According to DFT-PBEsol, a (110)-oriented surface of Fe₃Co (space group P4/mmm) (5.9 Å thick film) has a surface energy σ of 2.80 J/m².